Relaxed structures from a DFT study of the reaction O-Hf(OtBu)3* + H2O → O-Hf(OH)(OtBu)2* + tBuOH (co-reactant's ligand exchange; following O-H* + Hf(OtBu)4 → O-Hf(OtBu)3* + tBuOH; the grafted Hf is bonded to two O of the surface) on hydroxylated monoclinic HfO2(-111), with 2.3 terminal OH and 2.3 bridging OH per nm²

They can include metastable forms and reference structures, such as a clean host or a free molecule. Learned potentials proposed many of the starting structures, and made any amorphous part.

A slab (C12H40Hf37O82), relaxed in r2SCAN+rVV10 with the first 45 atoms held:
171
Lattice="11.8704 0 0 -4.9449 11.0328 0 0 0 30" pbc="T T F"
H 5.751 0.775 6.004
H 0.148 4.439 6
H 6.411 8.122 6.001
O 6.536 0.742 6.556
O 0.933 4.409 6.553
O 7.196 8.091 6.554
H 7.313 2.317 6.789
H 1.708 5.995 6.787
H -3.897 9.674 6.787
O 7.827 3.063 7.194
O 2.221 6.74 7.193
O -3.384 10.418 7.194
O 10.59 0.437 7.717
O 4.985 4.115 7.717
O -0.62 7.793 7.717
O 4.18 0.523 7.891
O -1.425 4.201 7.891
O 4.84 7.878 7.891
O 1.743 1.992 8.309
Hf 9.5 2.307 8.263
O 8.008 5.67 8.308
Hf 3.895 5.984 8.263
O 2.403 9.348 8.307
Hf -1.71 9.662 8.263
Hf 6.26 0.164 8.485
O 8.253 0.694 8.528
Hf 3.756 2.563 8.468
Hf 0.655 3.841 8.484
O 2.648 4.372 8.528
Hf -1.849 6.241 8.467
Hf 6.92 7.519 8.484
O -2.957 8.05 8.527
Hf 4.416 9.918 8.467
Hf 0.508 0.409 8.787
Hf 6.774 4.087 8.787
Hf 1.168 7.764 8.787
O 5.817 2.116 9.188
O 0.213 5.793 9.187
O 6.478 9.47 9.187
O -0.556 2.245 9.378
O 5.71 5.923 9.378
O 0.104 9.6 9.378
O 8.502 3.201 9.728
O 2.897 6.879 9.728
O -2.708 10.556 9.728
O 3.702 2.774 10.428
O 4.366 10.138 10.425
O -1.891 6.475 10.452
O 6.616 0.161 10.782
O 1.015 3.855 10.801
O 7.294 7.497 10.819
O 0.204 0.294 10.942
O 6.475 3.988 10.947
O 0.856 7.655 10.955
Hf 5.503 1.972 11.275
Hf -0.125 5.671 11.323
Hf 6.149 9.335 11.303
Hf -0.27 2.287 11.519
O -1.397 4.092 11.538
O 4.879 7.768 11.547
O 4.219 0.408 11.577
Hf 5.988 5.976 11.591
Hf 0.389 9.65 11.585
O 9.641 1.692 11.707
Hf 8.505 3.506 11.748
O 4.01 5.365 11.685
Hf 2.91 7.204 11.726
O -1.573 9.007 11.73
Hf -2.681 10.828 11.746
Hf 8.381 0.123 11.978
Hf 2.761 3.806 11.976
Hf -2.827 7.433 12.039
O 1.782 1.778 12.309
O 2.415 9.187 12.317
O 8.024 5.48 12.384
O 7.23 1.957 12.51
O -3.967 9.289 12.518
O 1.635 5.66 12.556
O 4.543 2.966 12.821
O 5.182 10.3 12.847
O -1.085 6.537 12.959
O -0.209 2.715 13.529
O 5.975 6.266 13.626
O 0.366 9.96 13.619
O 3.266 7.268 13.82
O 8.819 3.534 13.883
O -2.342 10.87 13.936
O 8.054 0.023 14.073
O 2.384 3.674 14.059
O -3.162 7.351 14.177
Hf 1.503 1.687 14.404
Hf 2.122 9.08 14.45
Hf 7.7 5.377 14.507
O 0.225 0.134 14.702
Hf 2.088 5.712 14.708
Hf -3.684 9.319 14.709
Hf 7.627 1.947 14.792
Hf 4.512 3.198 14.761
O 0.89 7.484 14.821
O 6.226 8.745 14.844
O 5.636 1.392 14.858
Hf 5.128 10.583 14.863
Hf -1.257 3.483 15.003
O 6.537 3.765 15.01
Hf -1.072 6.847 14.996
O 0.157 5.087 15.151
O 4.098 5.13 15.178
Hf 4.87 7.165 15.179
Hf -0.59 10.907 15.194
O 9.707 1.651 15.372
O 3.232 1.721 15.5
O -2.347 5.254 15.549
O -1.562 8.923 15.515
O 3.884 9.077 15.549
O 0.363 2.496 16.122
O 1.171 10.006 16.095
O 6.641 6.361 16.168
O 2.998 6.746 16.441
H 1.711 10.719 16.515
H 0.896 3.105 16.643
H 7.135 7.077 16.595
O 7.487 1.26 16.724
H 2.567 7.528 16.806
O -3.828 9.185 16.755
H 11.225 0.595 17.024
H 6.677 10.123 17.094
O 5.89 10.738 17.058
H 8.335 1.185 17.171
H 4.167 2.66 17.439
H -0.09 4.602 17.426
O -1.076 7.177 17.36
O -1.157 10.807 17.406
H 5.666 1.687 17.621
Hf -2.091 8.985 17.591
H 1.208 5.768 17.74
H 2.019 1.676 17.877
C 4.724 1.982 18.087
H 9.478 5.004 18.129
C 0.31 5.304 18.151
C 3.869 0.783 18.48
C -0.746 6.335 18.509
C 2.449 1.236 18.777
H 6.396 8.435 18.837
C -2.014 5.617 18.949
H 4.968 2.541 18.992
H 1.828 0.398 19.088
H 0.585 4.753 19.053
H -2.784 6.336 19.218
H 0.71 7.76 19.219
H 7.124 6.909 19.361
O -2.901 8.869 19.366
H 0.577 10.788 19.407
H 2.443 1.982 19.576
C -0.167 7.232 19.603
C 4.519 0.095 19.676
C 6.794 7.894 19.697
H -1.82 4.978 19.814
H 6.957 10.579 19.938
H -0.899 7.953 19.966
H -1.02 10.276 20.013
C 7.937 8.686 20.329
H 5.985 7.752 20.416
H 4.604 0.791 20.512
H 0.148 6.631 20.458
C -4.455 10.05 20.775
H -3.646 10.658 21.182
H -2.978 6.965 21.254
C -3.349 7.95 21.534
H 6.657 9.924 21.55
H -2.521 8.523 21.957
H 7.762 7.822 22.308
